Formula  Space group  System  Method  Remark  Electron effective mass m* [m_e]  measured
rhombohedral Sr₃As₂O₄Te₂  No. 166  -  rVV10  doubtful  0.47  -
tetragonal scandium lead tantalum oxide ScPb₂TaO₆  No. 127  -  DFT (r2SCAN)  doubtful  0.46  -
CdPb2ZnO4  Imm2  -  DFT-PBEsol  -  0.27  -
davemaoite (calcium metasilicate)  No. 221  -4.5% uniaxial strain along [001], other dimensions held  hybrid DFT (HSE06)  -  0.41  -
SiSSe  P21/c  -  DFT (LDA)  -  0.70  -
trigonal SrZrP₂O₈  No. 164  -  DFT-PBEsol  -  0.74  -
triclinic C₂₂H₂₄S₂  No. 2  at 3 GPa  optB88-vdW  -  4.07  -
trigonal Al₆Se₅S  No. 156  +1.5% biaxial strain in the (0001) plane  rev-vdW-DF2  -  0.44  -
β-cristobalite silicon dioxide  No. 122  -2.4% biaxial strain in the (100) plane  DFT-PBEsol  -  0.53  SiO2 (amorphous): electron mass 0.5 m_e (film, tunnelling effective mass, thermally grown thin oxide, Fowler-Nordheim tunnelling)
powellite (calcium molybdate)  -  -  HISS  -  2.62  -
orthorhombic ordered Ta₀.₅Nb₀.₅N  No. 44  -1% biaxial strain in the (001) plane  SCAN  -  0.44  -
baddeleyite-type titania  No. 14  +3% uniaxial strain along [010]  DFT-PBEsol  -  1.42  unstrained TiO2 (anatase, I41/amd): electron mass 1 m_e (approximate)